First-principles data

r2SCAN-D4//ωB97X-D3(BJ) predicts that the gas-phase ion-pair process e + In(O)H → InO⁺ + H⁻ + e with the cation as an ion–neutral complex (remark: not checked against measurements) has a thermochemical threshold energy at 0 K of 10.98 eV.
r2SCAN-D4//ωB97X-D3(BJ) gives the gas-phase dissociative electron attachment e⁻ + SiMe3(SH) → SiMe2(SH) + CH3⁻ (remark: not checked against measurements) a thermochemical threshold energy at 0 K of 3.67 eV.
ωB97M-V//ωB97X-D3(BJ) gives the gas-phase dissociative electron attachment e⁻ + SbO2F → SbO2⁻ + F (remark: not checked against measurements) a thermochemical threshold energy at 0 K of 0.09 eV.
B2GP-PLYP-D3(BJ)//ωB97X-D3(BJ) gives the gas-phase EI fragmentation ZrHF2 + e⁻ → [ZrHF]⁺ + F + 2e⁻ (remark: not checked against measurements) a thermochemical threshold energy at 0 K of 13.99 eV.
ωB97M-V//ωB97X-D3(BJ) predicts that the gas-phase dissociative ionization e⁻ + tfac → CH3C(O)CHCO + CF3⁺ + 2 e⁻ (parent molecule: the neutral radical of the trifluoroacetylacetonato ligand) (remark: not checked against measurements) has a thermochemical threshold energy at 0 K of 10.13 eV.
r2SCAN-D4//ωB97X-D3(BJ) gives the gas-phase dissociative ionization e⁻ + Zr(NH2)(NMe2) → Zr(NH2)⁺ + NMe2 + 2 e⁻ (remark: not checked against measurements; a ground state's spin is unsure) a thermochemical threshold energy at 0 K of 9.66 eV.
PBE0-D3(BJ)//ωB97X-D3(BJ) gives the gas-phase dissociative ionization e⁻ + AsEt2 → AsEt⁺ + C2H5 + 2 e⁻ (remark: not checked against measurements) a thermochemical threshold energy at 0 K of 10.83 eV.
r2SCAN-D4//ωB97X-D3(BJ) predicts that the gas-phase dissociative ionization e⁻ + GeH3(vinyl) → GeH2(vinyl) + H⁺ + 2 e⁻ (remark: not checked against measurements) has a thermochemical threshold energy at 0 K of 16.97 eV.
PBE0-D3(BJ)//ωB97X-D3(BJ) gives the gas-phase dissociative ionization e⁻ + MnCp(NH2) → Mn(NH2) + Cp⁺ + 2 e⁻ (remark: not checked against measurements; a ground state's spin is unsure) a thermochemical threshold energy at 0 K of 11.55 eV.
B2GP-PLYP-D3(BJ)//ωB97X-D3(BJ) predicts that the gas-phase dissociative ionization e⁻ + RhMeCl → RhCl + CH3⁺ + 2 e⁻ (remark: not checked against measurements) has a thermochemical threshold energy at 0 K of 11.92 eV.
PBE0-D3(BJ)//ωB97X-D3(BJ) predicts that the gas-phase dissociative ionization e⁻ + Ni(C2Me2)(CO)2 → Ni(CO)2⁺ + MeC≡CMe + 2 e⁻ (C2Me2: 2-butyne) (remark: not checked against measurements) has a thermochemical threshold energy at 0 K of 9.11 eV.
ωB97M-V//ωB97X-D3(BJ) predicts that dissociative electron ionisation of isolated Ti(NH2)3 (products: Ti(NH2)2, NH2⁺, 2 e⁻) (remark: not checked against measurements) has a thermochemical threshold energy at 0 K of 15.18 eV.